First-principles data

According to RPBE, Cu_2 on clean Ta-terminated θ-TaN(0001) (most favorable adsorption geometry found, cluster unreacted with the surface) (remark: the same calculation in r2SCAN+rVV10 missed its lab check) has a cluster binding energy per atom vs. separated adatoms on the surface (positive = bound) of 0.03 eV, an energy to remove one atom from the cluster as an isolated adatom of 0.06 eV, an E_f/atom, referenced to the bulk metal of -0.29 eV and a binding energy per atom relative to free atoms (positive = bound) of 3.33 eV.
According to RPBE, Ag3/Cu(100) (most favorable adsorption geometry found, cluster unreacted with the surface) (remark: the same calculation in r2SCAN+rVV10 missed its lab check) has a cluster binding energy per atom vs. separated adatoms on the surface (positive = bound) of 0.11 eV, an energy to remove one atom from the cluster as an isolated adatom of 0.19 eV, an E_f/atom, referenced to the bulk metal of 0.01 eV and a binding energy per atom relative to free atoms (positive = bound) of 2.01 eV.
At the rev-vdW-DF2 level, a 4-atom Ir cluster on monolayer MoSe2 (lowest form found, unreacted with the surface) (remark: the same calculation in r2SCAN+rVV10 missed its lab check; rests on an intact structure that is metastable against reacting with the surface) shows a cluster binding energy per atom vs. separated adatoms on the surface (positive = bound) of 1.35 eV, an energy to remove one atom from the cluster as an isolated adatom of 2.16 eV and an energy required to break up into separate 2- and 2-atom clusters on the surface of 3.79 eV.
According to r2SCAN+rVV10, a 5-atom copper nucleus on the clean TaC(100) surface (most favorable adsorption geometry found, cluster unreacted with the surface) (remark: this method missed its lab check) has a cluster binding energy per atom vs. separated adatoms on the surface (positive = bound) of 0.84 eV, an energy to remove one atom from the cluster as an isolated adatom of 1.16 eV, an E_f/atom, referenced to the bulk metal of 0.74 eV, a binding energy per atom relative to free atoms (positive = bound) of 3.39 eV and an energy required to break up into separate 3- and 2-atom clusters on the surface of 1.01 eV.
According to rev-vdW-DF2, a 3-atom Ir cluster on α-cristobalite SiO2(101) with 4.9 Cl per nm² (lowest form found, unreacted with the surface) (remark: the same calculation in r2SCAN+rVV10 missed its lab check; rests on an intact structure that is metastable against reacting with the surface) has a cluster binding energy per atom vs. separated adatoms on the surface (positive = bound) of 1.77 eV, an E_f/atom, referenced to the bulk metal of 4.18 eV and a binding energy per atom relative to free atoms (positive = bound) of 3.53 eV.
At the r2SCAN+rVV10 level, cluster of 3 Ir atoms on Si(110) terminated by a single H on each top Si atom (lowest-energy configuration found, surface reaction allowed) (remark: this method missed its lab check; it reacts with the surface, and a lower structure may well be missing) shows a cluster binding energy per atom vs. separated adatoms on the surface (positive = bound) of 1.05 eV, an E_f/atom, referenced to the bulk metal of 1.09 eV and a binding energy per atom relative to free atoms (positive = bound) of 6.49 eV.
At the r2SCAN+rVV10 level, a 4-atom Rh cluster on bare RuAl(110) (lowest form found, unreacted with the surface) (remark: this method missed its lab check; a larger cell may hold a lower, longer shape; the program warned about an electronic state; the slab's magnetism may be an artefact) shows a cluster binding energy per atom vs. separated adatoms on the surface (positive = bound) of 0.35 eV, an energy to remove one atom from the cluster as an isolated adatom of 0.28 eV, an E_f/atom, referenced to the bulk metal of 0.61 eV, a binding energy per atom relative to free atoms (positive = bound) of 5.18 eV and an energy required to break up into separate 2- and 2-atom clusters on the surface of 0.55 eV.
At the r2SCAN+rVV10 level, an adsorbed molybdenum cluster of 3 atoms on clean α-MoO3(010) (most favorable adsorption geometry found, cluster unreacted with the surface) (remark: this method missed its lab check; an atom lies within the surface) shows a cluster binding energy per atom vs. separated adatoms on the surface (positive = bound) of 0.27 eV, an energy to remove one atom from the cluster as an isolated adatom of 0.08 eV, an E_f/atom, referenced to the bulk metal of 0.90 eV and a binding energy per atom relative to free atoms (positive = bound) of 5.09 eV.
According to r2SCAN+rVV10, Rh5/Ta(110) (most favorable adsorption geometry found, cluster unreacted with the surface) (remark: this method missed its lab check) has a cluster binding energy per atom vs. separated adatoms on the surface (positive = bound) of -0.06 eV, an energy to remove one atom from the cluster as an isolated adatom of -0.06 eV, an E_f/atom, referenced to the bulk metal of -0.91 eV, a binding energy per atom relative to free atoms (positive = bound) of 6.70 eV and an energy required to break up into separate 3- and 2-atom clusters on the surface of 0.08 eV.
At the RPBE level, Ag2/Al(111) (most favorable adsorption geometry found, cluster unreacted with the surface) (remark: the same calculation in r2SCAN+rVV10 missed its lab check) shows a cluster binding energy per atom vs. separated adatoms on the surface (positive = bound) of 0.09 eV, an energy to remove one atom from the cluster as an isolated adatom of 0.18 eV, an E_f/atom, referenced to the bulk metal of 0.17 eV and a binding energy per atom relative to free atoms (positive = bound) of 1.85 eV.
At the r2SCAN+rVV10 level, a 2-atom cobalt nucleus on the clean GaAs(110) surface (lowest-energy configuration found, surface reaction allowed) (remark: this method missed its lab check; an atom lies within the surface; it reacts with the surface, and a lower structure may well be missing) shows a cluster binding energy per atom vs. separated adatoms on the surface (positive = bound) of 0.36 eV and a binding energy per atom relative to free atoms (positive = bound) of 3.46 eV.
According to PBEsol, Ag_4 on monolayer h-BN (most favorable adsorption geometry found, cluster unreacted with the surface) (remark: the same calculation in r2SCAN+rVV10 missed its lab check; a cluster changed between flat and heaped in this method) has a cluster binding energy per atom vs. separated adatoms on the surface (positive = bound) of 1.35 eV, an energy to remove one atom from the cluster as an isolated adatom of 2.18 eV, an E_f/atom, referenced to the bulk metal of 1.61 eV, a binding energy per atom relative to free atoms (positive = bound) of 1.48 eV and an energy required to break up into separate 2- and 2-atom clusters on the surface of 1.17 eV.
According to rev-vdW-DF2, a cluster of 2 tungsten atoms on the (0001) face of α-Al2O3 fluorinated with 15.3 bridging fluorine atoms per square nanometer (most favorable adsorption geometry found, cluster unreacted with the surface) (remark: the same calculation in r2SCAN+rVV10 missed its lab check; the flat form isn't level) has a cluster binding energy per atom vs. separated adatoms on the surface (positive = bound) of 2.59 eV, an energy to remove one atom from the cluster as an isolated adatom of 5.18 eV, an E_f/atom, referenced to the bulk metal of 5.99 eV and a binding energy per atom relative to free atoms (positive = bound) of 2.74 eV.
At the rev-vdW-DF2 level, a cluster of 4 Cu atoms on the clean rutile TiO2(110) surface (most favorable adsorption geometry found, cluster unreacted with the surface) (remark: the same calculation in r2SCAN+rVV10 missed its lab check; the program warned about an electronic state; depends on the slab's thickness) shows a cluster binding energy per atom vs. separated adatoms on the surface (positive = bound) of 0.46 eV, an energy to remove one atom from the cluster as an isolated adatom of 0.43 eV, an E_f/atom, referenced to the bulk metal of 1.31 eV, a binding energy per atom relative to free atoms (positive = bound) of 2.28 eV and an energy required to break up into separate 2- and 2-atom clusters on the surface of 0.34 eV.
At the RPBE level, a 3-atom molybdenum nucleus on the clean TiN(100) surface (most favorable adsorption geometry found, cluster unreacted with the surface) (remark: the same calculation in r2SCAN+rVV10 missed its lab check) shows a cluster binding energy per atom vs. separated adatoms on the surface (positive = bound) of 1.54 eV, an energy to remove one atom from the cluster as an isolated adatom of 2.05 eV, an E_f/atom, referenced to the bulk metal of 2.42 eV and a binding energy per atom relative to free atoms (positive = bound) of 3.23 eV.
According to RPBE, a 6-atom Fe cluster on Ru(0001) (lowest form found, unreacted with the surface) (remark: the same calculation in r2SCAN+rVV10 missed its lab check; its magnetic state differs between methods) has a cluster binding energy per atom vs. separated adatoms on the surface (positive = bound) of 0.20 eV, an energy to remove one atom from the cluster as an isolated adatom of 0.37 eV, an E_f/atom, referenced to the bulk metal of 0.33 eV, a binding energy per atom relative to free atoms (positive = bound) of 3.94 eV and an energy required to break up into separate 3- and 3-atom clusters on the surface of 0.63 eV.
According to r2SCAN+rVV10, a 5-atom Co cluster on Ir(111) (lowest form found, unreacted with the surface) (remark: this method missed its lab check) has a cluster binding energy per atom vs. separated adatoms on the surface (positive = bound) of 0.32 eV, an energy to remove one atom from the cluster as an isolated adatom of 0.59 eV, a binding energy per atom relative to free atoms (positive = bound) of 4.40 eV and an energy required to break up into separate 3- and 2-atom clusters on the surface of 0.83 eV.
At the HSE06+D3(BJ)//r2SCAN+rVV10 level, Mn_4 on single-layer WSe2 (most favorable adsorption geometry found, cluster unreacted with the surface) (remark: the same calculation in r2SCAN+rVV10 missed its lab check) shows a cluster binding energy per atom vs. separated adatoms on the surface (positive = bound) of 0.73 eV, a binding energy per atom relative to free atoms (positive = bound) of 1.17 eV and an energy required to break up into separate 2- and 2-atom clusters on the surface of 1.69 eV.
At the r2SCAN+rVV10 level, Ni_4 adsorbed on pristine β-Mo2N(001) (most favorable adsorption geometry found, cluster unreacted with the surface) (remark: this method missed its lab check; the slab's magnetism may be an artefact) shows a cluster binding energy per atom vs. separated adatoms on the surface (positive = bound) of 0.20 eV, an E_f/atom, referenced to the bulk metal of 0.59 eV, a binding energy per atom relative to free atoms (positive = bound) of 4.25 eV and an energy required to break up into separate 2- and 2-atom clusters on the surface of 1.12 eV.
According to r2SCAN+rVV10, Mo 5-atom cluster on the bare (001) face of tetragonal W2N (β-Mo2N-type) (most favorable adsorption geometry found, cluster unreacted with the surface) (remark: this method missed its lab check; rests on an intact structure that is metastable against reacting with the surface; the slab's magnetism may be an artefact; the surface is metastable, as it has a lower form) has a cluster binding energy per atom vs. separated adatoms on the surface (positive = bound) of 0.72 eV, an energy to remove one atom from the cluster as an isolated adatom of 0.93 eV, an E_f/atom, referenced to the bulk metal of 1.09 eV, a binding energy per atom relative to free atoms (positive = bound) of 4.89 eV and an energy required to break up into separate 3- and 2-atom clusters on the surface of 1.54 eV.
At the r2SCAN+rVV10 level, Pt5/W(110) (most favorable adsorption geometry found, cluster unreacted with the surface) (remark: this method missed its lab check) shows a cluster binding energy per atom vs. separated adatoms on the surface (positive = bound) of 0.18 eV, an energy to remove one atom from the cluster as an isolated adatom of 0.30 eV, an E_f/atom, referenced to the bulk metal of -0.95 eV, a binding energy per atom relative to free atoms (positive = bound) of 7.06 eV and an energy required to break up into separate 3- and 2-atom clusters on the surface of 0.49 eV.
At the r2SCAN+rVV10 level, a 4-atom Ru cluster on bare WC(0001), ending in W (lowest form found, unreacted with the surface) (remark: this method missed its lab check; a larger cell may hold a lower, longer shape) shows a cluster binding energy per atom vs. separated adatoms on the surface (positive = bound) of 0.24 eV, an energy to remove one atom from the cluster as an isolated adatom of 0.27 eV, an E_f/atom, referenced to the bulk metal of 0.46 eV, a binding energy per atom relative to free atoms (positive = bound) of 6.21 eV and an energy required to break up into separate 2- and 2-atom clusters on the surface of 0.52 eV.
At the HSE06+D3(BJ)//r2SCAN+rVV10 level, a 2-atom rhodium nucleus on the clean GaN(10-10) surface (most favorable adsorption geometry found, cluster unreacted with the surface) (remark: the same calculation in r2SCAN+rVV10 missed its lab check) shows a cluster binding energy per atom vs. separated adatoms on the surface (positive = bound) of 0.57 eV, an energy to remove one atom from the cluster as an isolated adatom of 1.15 eV and a binding energy per atom relative to free atoms (positive = bound) of 3.41 eV.
According to rev-vdW-DF2, an adsorbed Co6 cluster on the basal plane of monolayer 1T-PtSe2 (most favorable adsorption geometry found, cluster unreacted with the surface) (remark: the same calculation in r2SCAN+rVV10 missed its lab check; a larger cell may hold a lower, longer shape; rests on an intact structure that is metastable against reacting with the surface; a cluster changed between flat and heaped in this method; the flat form isn't level) has a cluster binding energy per atom vs. separated adatoms on the surface (positive = bound) of 0.80 eV, an E_f/atom, referenced to the bulk metal of 1.87 eV, a binding energy per atom relative to free atoms (positive = bound) of 3.30 eV and an energy required to break up into separate 4- and 2-atom clusters on the surface of 1.87 eV.